Simulation summary

r²SCAN+rVV10 gives the reaction PH2C(CH3)3(g) → PHC(CH3)3* + H* (dissociative adsorption) at the two atoms of one dimer (bare Si and bare Si) on otherwise Cl-terminated Si(001)-(2×1) (2.36 nm² surface cell) a P-Si bond length of the newly formed bond in the product of 2.27 Å and a H-Si bond length of the newly formed bond in the product of 1.49 Å.